Calculated properties

ordered Hf0.5Ti0.5O2 (P21/c) was studied in DFT-LDA, where its closest interatomic contact involving titanium equals 1.924 angstrom.